First-principles data

According to r2SCAN, stannite-type CuZn₂InS₄ has a frequency of the strongest IR mode of 262 1/cm, an IIR of the strongest band of 1005 km/mol, a ΣI_IR of 2006 km/mol and a frequency of the highest polar LO mode of 352 1/cm.
According to r2SCAN, AcOBr in P4/nmm has a frequency of the strongest IR mode of 281 1/cm, an IIR of the strongest band of 1143 km/mol, a ΣI_IR of 1655 km/mol and a frequency of the highest polar LO mode of 500 1/cm.
At the r2SCAN level, SrCaNF in #160 shows a frequency of the strongest IR mode of 316 1/cm, an IIR of the strongest band of 1673 km/mol, a ΣI_IR of 2750 km/mol and a frequency of the highest polar LO mode of 519 1/cm.
At the r2SCAN+U and HSE06 level, AlCrMoO6 in P42nm shows a frequency of the strongest IR mode of 571 1/cm, an IIR of the strongest band of 2523 km/mol, a ΣI_IR of 13289 km/mol and a frequency of the highest polar LO mode of 835 1/cm.
According to r2SCAN, Ba₅B₄TeO₁₄ in #128 has a frequency of the strongest IR mode of 1350 1/cm, an IIR of the strongest band of 5763 km/mol, a ΣI_IR of 18461 km/mol and a frequency of the highest polar LO mode of 1446 1/cm.
According to r2SCAN+rVV10 and r2SCAN, SeS in P1 has a frequency of the strongest IR mode of 201 1/cm, an IIR of the strongest band of 16.4 km/mol, a ΣI_IR of 43.4 km/mol and a frequency of the highest polar LO mode of 436 1/cm.
At the r2SCAN+rVV10 and r2SCAN level, CdZn₃Se₄ (cadmium zinc selenide) in #38 shows a frequency of the strongest IR mode of 198 1/cm, an IIR of the strongest band of 311 km/mol, a ΣI_IR of 1357 km/mol and a frequency of the highest polar LO mode of 244 1/cm.
At the r2SCAN+rVV10 and r2SCAN level, CuInTeS in Cc shows a frequency of the strongest IR mode of 295 1/cm, an IIR of the strongest band of 214 km/mol, a ΣI_IR of 851 km/mol and a frequency of the highest polar LO mode of 316 1/cm.
According to r2SCAN+rVV10 and r2SCAN, KSmTe₂ (potassium samarium telluride) in #166 has a frequency of the strongest IR mode of 114 1/cm, an IIR of the strongest band of 442 km/mol, a ΣI_IR of 697 km/mol and a frequency of the highest polar LO mode of 170 1/cm.
At the r2SCAN+rVV10 and r2SCAN level, I-Cu₂WS₄ in #121 shows a frequency of the strongest IR mode of 444 1/cm, an IIR of the strongest band of 459 km/mol, a ΣI_IR of 549 km/mol and a frequency of the highest polar LO mode of 456 1/cm.
At the r2SCAN level, gamma-Zn₃(PO₄)₂ in #14 shows a frequency of the strongest IR mode of 1024 1/cm, an IIR of the strongest band of 1711 km/mol, a ΣI_IR of 8214 km/mol and a frequency of the highest polar LO mode of 1167 1/cm.
At the r2SCAN+U and HSE06 level, BaMn(SO4)2 in R-3 shows a frequency of the strongest IR mode of 1101 1/cm, an IIR of the strongest band of 3589 km/mol, a ΣI_IR of 6934 km/mol and a frequency of the highest polar LO mode of 1198 1/cm.
According to r2SCAN+U and HSE06, Ba₂MnGe₂O₇ in #113 has a frequency of the strongest IR mode of 306 1/cm, an IIR of the strongest band of 1499 km/mol, a ΣI_IR of 6231 km/mol and a frequency of the highest polar LO mode of 853 1/cm.
At the r2SCAN+rVV10 and r2SCAN level, CuIn₅Se₄S₄ in #111 shows a frequency of the strongest IR mode of 332 1/cm, an IIR of the strongest band of 997 km/mol, a ΣI_IR of 3139 km/mol and a frequency of the highest polar LO mode of 349 1/cm.
At the r2SCAN+U and HSE06 level, Ca₂NiMnO₆ (calcium nickel manganese oxide) in #149 shows a frequency of the strongest IR mode of 449 1/cm, an IIR of the strongest band of 2704 km/mol, a ΣI_IR of 6713 km/mol and a frequency of the highest polar LO mode of 702 1/cm.
According to r2SCAN+rVV10 and r2SCAN, AgC₃O₂N₄H₃ in #2 has a frequency of the strongest IR mode of 1603 1/cm, an IIR of the strongest band of 888 km/mol, a ΣI_IR of 2402 km/mol and a frequency of the highest polar LO mode of 3220 1/cm.
According to r2SCAN+rVV10 and r2SCAN, AgAlSe₂ (silver aluminum selenide) in #84 has a frequency of the strongest IR mode of 318 1/cm, an IIR of the strongest band of 451 km/mol, a ΣI_IR of 713 km/mol and a frequency of the highest polar LO mode of 384 1/cm.
According to r2SCAN+U and HSE06, Ag₂NiF₄ (silver nickel fluoride) in #55 has a frequency of the strongest IR mode of 372 1/cm, an IIR of the strongest band of 304 km/mol, a ΣI_IR of 1259 km/mol and a frequency of the highest polar LO mode of 464 1/cm.
According to r2SCAN and HSE06, Sr₄GaRuO₈ (strontium gallium ruthenium oxide) in #65 has a frequency of the strongest IR mode of 638 1/cm, an IIR of the strongest band of 1685 km/mol, a ΣI_IR of 13351 km/mol and a frequency of the highest polar LO mode of 750 1/cm.
At the r2SCAN+rVV10 and r2SCAN level, Tl₃VS₄ (thallium vanadium sulfide) in #217 shows a frequency of the strongest IR mode of 472 1/cm, an IIR of the strongest band of 1173 km/mol, a ΣI_IR of 2192 km/mol and a frequency of the highest polar LO mode of 486 1/cm.
According to r2SCAN+U and HSE06, NiTi₃Sn₂(PO₄)₆ in #146 has a frequency of the strongest IR mode of 982 1/cm, an IIR of the strongest band of 6420 km/mol, a ΣI_IR of 48501 km/mol and a frequency of the highest polar LO mode of 1258 1/cm.
At the r2SCAN level, Ba₂LaAg₅S₆ (barium lanthanum silver sulfide) in #12 shows a frequency of the strongest IR mode of 168 1/cm, an IIR of the strongest band of 1109 km/mol, a ΣI_IR of 4115 km/mol and a frequency of the highest polar LO mode of 326 1/cm.
At the r2SCAN level, AuRhS₂ (gold rhodium sulfide) in #166 shows a frequency of the strongest IR mode of 384 1/cm, an IIR of the strongest band of 12.6 km/mol, a ΣI_IR of 31.7 km/mol and a frequency of the highest polar LO mode of 412 1/cm.
According to r2SCAN, YAl₃O₆ (yttrium aluminum oxide) in #15 has a frequency of the strongest IR mode of 738 1/cm, an IIR of the strongest band of 1169 km/mol, a ΣI_IR of 7517 km/mol and a frequency of the highest polar LO mode of 930 1/cm.
According to r2SCAN, SrDy₂S₄ (strontium dysprosium sulfide) in #62 has a frequency of the strongest IR mode of 186 1/cm, an IIR of the strongest band of 1174 km/mol, a ΣI_IR of 3279 km/mol and a frequency of the highest polar LO mode of 352 1/cm.
At the r2SCAN+rVV10 and r2SCAN level, alpha-CsSnBr₃ shows a frequency of the strongest IR mode of 58 1/cm, an IIR of the strongest band of 1397 km/mol, a ΣI_IR of 1798 km/mol and a frequency of the highest polar LO mode of 162 1/cm.
According to r2SCAN+U and HSE06, scheelite-type UGeO₄ has a frequency of the strongest IR mode of 667 1/cm, an IIR of the strongest band of 1816 km/mol, a ΣI_IR of 5789 km/mol and a frequency of the highest polar LO mode of 806 1/cm.
At the r2SCAN level, La₃ONSe₂ in #12 shows a frequency of the strongest IR mode of 270 1/cm, an IIR of the strongest band of 1369 km/mol, a ΣI_IR of 6305 km/mol and a frequency of the highest polar LO mode of 583 1/cm.
According to r2SCAN, CrB2O6 in Ibam has a frequency of the strongest IR mode of 373 1/cm, an IIR of the strongest band of 2805 km/mol, a ΣI_IR of 13197 km/mol and a frequency of the highest polar LO mode of 1353 1/cm.
At the r2SCAN level, Sm₂OSeF₂ in #176 shows a frequency of the strongest IR mode of 436 1/cm, an IIR of the strongest band of 696 km/mol, a ΣI_IR of 3010 km/mol and a frequency of the highest polar LO mode of 521 1/cm.
According to PBEsol, La2YB10O19 in C2 has a frequency of the strongest IR mode of 947 1/cm, an IIR of the strongest band of 3957 km/mol, a ΣI_IR of 31341 km/mol and a frequency of the highest polar LO mode of 1472 1/cm.
At the r2SCAN level, SrCuSbS3 in P21/m shows a frequency of the strongest IR mode of 134 1/cm, an IIR of the strongest band of 1098 km/mol, a ΣI_IR of 3656 km/mol and a frequency of the highest polar LO mode of 285 1/cm.